PbTiO4 (I41md) by r2SCAN+rVV10 => magnetic moment 0.0 μB/atom
Ge2MgTm2 (P4/mbm, tetragonal) by DFT (r2SCAN) (remark: 4f moments left out) => magnetic moment 0.0 μB/atom
O4SiSr2 (Pnma, orthorhombic) by hybrid DFT (HSE06) => magnetic moment 0.0 μB/atom
(XeF2)(IF5) (I4/m) by r2SCAN+rVV10 => magnetic moment 0.0 μB/atom
A15 Nb3Sb by DFT (r2SCAN) => magnetic moment 0.0 μB/atom
Ba4BiS2 (Cmcm, orthorhombic) by r2SCAN+rVV10 (remark: the magnetic order is undecided) => magnetic moment 0.1 μB/atom
Al3Fe8 (C2/m, monoclinic) by DFT (r2SCAN) => magnetic moment 1.8 μB/atom
chalcopyrite As2CdSn by HSE06+D3 => magnetic moment 0.0 μB/atom
Cr2O7Rb2 (C2/c, monoclinic) by DFT (r2SCAN) => magnetic moment 0.0 μB/atom
alpha-GaLiO2 by DFT (r2SCAN) => magnetic moment 0.0 μB/atom
B8 AlP by DFT (r2SCAN) => magnetic moment 0.0 μB/atom
CuInSiTe4 (I-4) by HSE06+D3 => magnetic moment 0.0 μB/atom
SmNbO4 (C2/c) by DFT (r2SCAN) (remark: 4f moments left out) => magnetic moment 0.0 μB/atom
Ga4NaPt2 (Pnma, orthorhombic) by DFT (r2SCAN) => magnetic moment 0.0 μB/atom
Al16Bi7NbSe32 (I4, tetragonal) by DFT (r2SCAN) (remark: the magnetic order is undecided) => magnetic moment 0.0 μB/atom
H2Mg2O3 (P-3m1, trigonal) by r2SCAN+rVV10 => magnetic moment 0.0 μB/atom
Pr2Zn2I (P63/mmc) by r2SCAN+rVV10 (remark: 4f moments left out) => magnetic moment 0.0 μB/atom
AuIn2Ni (Fm-3m, cubic) by r2SCAN+rVV10 => magnetic moment 0.0 μB/atom
C6HfTa5 (C2/m, monoclinic) by DFT (PBEsol) => magnetic moment 0.0 μB/atom
RbTlS4 (P1) by r2SCAN+rVV10 => magnetic moment 0.0 μB/atom
La4O4S2Se (Amm2, orthorhombic) by DFT (r2SCAN) => magnetic moment 0.0 μB/atom
Al18CdCo8Mn9 (C2/m, monoclinic) by DFT (r2SCAN) => magnetic moment 0.6 μB/atom
InNb6Se5Te3 (P-6, hexagonal) by r2SCAN+rVV10 => magnetic moment 0.0 μB/atom
Nb5Si3 (I4/mcm) by DFT (PBEsol) => magnetic moment 0.0 μB/atom
Mg2V2O7 (C2/c) by DFT (r2SCAN) => magnetic moment 0.0 μB/atom
Cr2VTe4 (C2/m) by DFT (r2SCAN) => magnetic moment 1.3 μB/atom
Cu2GeS4Sr (P3_221, trigonal) by hybrid DFT (HSE06) => magnetic moment 0.0 μB/atom
HgNiY (Cmcm, orthorhombic) by DFT (r2SCAN) => magnetic moment 0.0 μB/atom
AuBrO3Te (P-1, triclinic) by r2SCAN+rVV10 => magnetic moment 0.0 μB/atom
Tl2Mn3F8 (C2/m) by r2SCAN+U (remark: the magnetic order is undecided) => magnetic moment 1.2 μB/atom
K6OTe2 (P-3m1, trigonal) by r2SCAN+rVV10 => magnetic moment 0.0 μB/atom
Ga16Pb7PdSe16Te16 (P1, triclinic) by HSEsol => magnetic moment 0.0 μB/atom